Task: estimate the r2SCAN meta-GGA result for W2Mo3 [C2/m].
Answer: density of states within about 0.2 eV of the Fermi energy 0.497 states/eV per atom

Task: estimate the GGA-PBEsol result for the (100) surface of Pd2GeSi [Pmn21] (5.2 Å film).
Answer: electron work function 4.6 eV